Calculated properties

[r2SCAN+SOC] BaO9Ti4 in Pmmn, hole carriers (remark: The holes are so heavy that they may hop rather than move in bands, which the calculation assumes): Seebeck coefficient at 900 K and a carrier concentration of 1e+18 cm⁻³ = 870 μV/K, Seebeck coefficient at 900 K and a carrier concentration of 1e+19 cm⁻³ = 671 μV/K, Seebeck coefficient at 900 K and a carrier concentration of 1e+20 cm⁻³ = 473 μV/K, Seebeck coefficient at 900 K and a carrier concentration of 1e+21 cm⁻³ = 274 μV/K